First-principles data

Ba3Sr in P-6m2, Cs substitutional on Ba (CsBa) (next to 12 Ba), 1 of 27 replaced
functional: PET-MAD-S 1.6 (machine-learned potential)
substitution energy: 0.49 eV

Sc3ZnAl2 in P4/mmm, Ga substitutional on Zn (GaZn), 1 of 4 replaced
functional: HSE06
remark: doubtful
substitution energy: -0.50 eV

Cu6Zn in R-3, Li substituting for Zn, 1 in 4
functional: LDA
remark: doubtful: it includes the strain energy of another functional's geometry
substitution energy: 0.25 eV

InGaAlAs3 in C2, Bi substitutional on As (BiAs) (next to 1 Al, 1 Ga and 2 In), 1 of 18 replaced
functional: LDA
remark: doubtful: it includes the strain energy of another functional's geometry
substitution energy: 1.10 eV

Cd3PCl3 in Pm, Zn substituting for Cd (site 2 of 3), 1 in 12
functional: r2SCAN+D3(BJ)-ATM
substitution energy: -0.11 eV

Ag3Cu3Al in R3m, Pd substitutional on Ag (PdAg) (site 3 of 3), 1 of 12 replaced
functional: PBEsol
substitution energy: -0.45 eV

Mg3Zn2 in C2/m, Cd substitutional on Zn (CdZn), 1 of 12 replaced
functional: TM
remark: doubtful: it includes the strain energy of another functional's geometry
substitution energy: 0.11 eV

LaPdSi in P63/mmc, Sn substitutional on Si (SnSi), 1 of 8 replaced
functional: PET-OMAD-S (machine-learned potential)
substitution energy: 0.14 eV

rock-salt tin monotelluride in Fm-3m, Ru substitutional on Sn (RuSn), 1 of 16 replaced
functional: HSE06
substitution energy: 1.43 eV

antiperovskite Ce3AlC, Zn substitutional on Al (ZnAl), 1 of 8 replaced
functional: PBEsol
substitution energy: 0.61 eV

Mg2VO4 in Fd-3m, Cr substitutional on vanadium (Cr_{V}), 1 of 4 replaced
functional: LDA
remark: doubtful: it includes the strain energy of another functional's geometry
substitution energy: 1.88 eV

α-NiMoO4 in C2/m, Nb substituting for Mo (site 1 of 2), 1 in 4
functional: r2SCAN+rVV10
substitution energy: -0.90 eV